DFT results

Co substituting for Ni at the Σ5 (310)[001] symmetric tilt grain boundary in fluorite NiSi2, one solute atom per 0.92 nm² | PBEsol (remark: not checked against measurements) | segregation energy from a substitutional site in bulk NiSi2 (negative if bound) (most stable site): 0.13 eV
α-aluminum(III) oxide (space group R-3c), Zr_{Al}-Mg_{Al} pair, charge +1, spin 1/2, about C1 symmetry, nucleus: O with 4 Al at 1.89 to 2.07 Å, 2.37 Å from the atom with the most spin | PBEsol on HSE06 geometries | isotropic ¹⁷O hyperfine coupling a: -21.0 MHz | axial ¹⁷O hyperfine coupling b (A∥ = a + 2b): -42.8 MHz | quadrupole coupling eQVzz/h of ¹⁷O: -2.68 MHz | net spin on the atom (in its Voronoi cell): 0.267 electrons
indium adatom on zirconium (0001) | RPBE (remark: the same calculation in r2SCAN+rVV10 missed its lab check on metal adatoms; the program warned about an electronic state; the slab's magnetism may be an artefact) | adsorption energy from the free atom (negative if bound): -2.460 eV
TaC (tantalum(IV) carbide) (space group Fm-3m), freestanding 1.12-nm-thick (100)-oriented thin film, 5-layer slab | RPBE on rescaled r2SCAN geometries (remark: not checked against measurements) | excess energy over the bulk crystal (0 K): 0.172 eV/atom | excess energy per nominal surface area (0 K): 1.36 J/m²
amorphous phase of GeSe2, one H2 molecule, most stable site in a single supercell, center 3.45 Å from the nearest unperturbed host atom, shortest guest–host distance d(H–Se) = 3.25 Å, static | r2SCAN+rVV10 (remark: a learned potential made the glass) | harmonic wavenumber of the guest with the glass held still (highest mode): 4320 cm-1 | harmonic wavenumber of the guest with the glass held still (2nd highest mode): 240 cm-1 | harmonic wavenumber of the guest with the glass held still (3rd highest mode): 230 cm-1 | harmonic wavenumber of the guest with the glass held still (4th highest mode): 170 cm-1 | harmonic wavenumber of the guest with the glass held still (5th highest mode): 150 cm-1
Si (elemental silicon) (space group Fd-3m), N substituting for Si at the 90° Shockley partial, Burgers vector 1/6⟨112⟩, line along ⟨110⟩, glide plane (111), core structure: glide set, with the single-period reconstruction, one defect per 15.4 Å of line | r2SCAN | distance from N to its nearest atom (at the core, charge 0): 1.82 Å | Löwdin charge of N (at the core, charge 0): -0.88 e | Hirshfeld moment of N (at the core, charge 0): 0.02 μB | distance of its best site from the core's centre (charge 0): 1.8 Å | excess Voronoi volume of its best site in the clean core (charge 0): 0.0 %
amorphous Ga-Zn-O with Ga:Zn = 1:2, Zn atom (bonded to 4 O; 3.95 Å from the defect) at an O vacancy holding one H (charge +1; as H on metal; the missing O was bonded to 1 Ga and 2 Zn; nearest metals Ga at 1.8 Å, Zn at 1.9 Å, Zn at 2.6 Å, Zn at 3.4 Å and Ga at 3.4 Å) | HSE06 on r2SCAN geometries (remark: such values missed their lab check; a learned potential made the glass) | quadrupole coupling C_Q of ⁶⁷Zn: 16.1 MHz
otherwise clean InP(111)A-2×2, reaction C2H5* → H* + C2H4(g) (β-hydride elimination; the group's β H atom goes to a surface P atom that is bonded to its site) at two bonded surface atoms (In-C2H5 and bare P), 1.80 nm² cell | HSE06-D3(BJ)//r2SCAN+rVV10 (remark: not checked against measurements) | reaction energy (to the separated products): 0.87 eV | reaction energy (to the adsorbed products, before desorption): 0.60 eV | desorption energy of the gaseous product: 0.27 eV